Formula  Symmetry  Case  Functional  Remark  Result  measured
MgAl₂O₄  Imma  -  Boltzmann equation in r2SCAN  -  relative coherence contribution to the lattice thermal conductivity at room temperature (BTE, r2SCAN) 1.47 %; κ_L,max/κ_L,min at room temperature (r2SCAN, BTE) 1.04; smallest eigenvalue of the κ_L tensor at room temperature (r2SCAN-BTE) 45.87 W m⁻¹ K⁻¹; r2SCAN average phonon linewidth-to-frequency ratio at room temperature 0.5 %; lattice thermal conductivity (κ_xx + κ_yy + κ_zz)/3 at room temperature (r2SCAN, BTE) 47.14 W m⁻¹ K⁻¹  MgAl2O4 (spinel, Fd-3m): thermal conductivity = 0.15 W/(cm K) (single crystal, 298 K)
MgTeO₄  P2₁/c  wavelength: 193  HSE06 with independent particles  -  absorption coefficient α at λ = 193 nm from the HSE06 band structure 26.82 per μm; HSE06 high-frequency dielectric constant in the independent-particle approximation 3.46; HSE06 Abbe number 34.2  -
Cd₃SbCl₃  Pm  carriers: both  HSE06 with spin-orbit coupling where it matters  -  effective mass of electrons 0.27 m0  -
ZnInAlSe4  I-4  (101) surface  r2SCAN  may be polar  specific surface energy 0.46 J/m²  -
W₂B  I4/m  -  r2SCAN  -  calculated density 17.08 g/cc; energy above the convex hull of competing phases -14 meV per atom; cohesive energy (E_coh) 7.64 eV per atom; density of states at the Fermi energy 0.52 per eV per atom  W2B (tetragonal, I4/mcm): density = 17.09 g/cm³ (theoretical density)
ZrMo₇(1 1 3) surface  P4/mmm  -  r2SCAN  -  work function 4.13 eV  -
CsCu₃O₂  P-3m1  -  r2SCAN  -  calculated density 4.69 g/cc; energy above the convex hull of competing phases -14 meV per atom; cohesive energy (E_coh) 3.82 eV per atom  -
Sr₁₀Fe₁₀O₂₉  Pmmm  -  r2SCAN+U, at 300 K with vibrations  -  atomic volume at room temperature with phonon contributions (r2SCAN+U) 11.93 Å^3/atom  -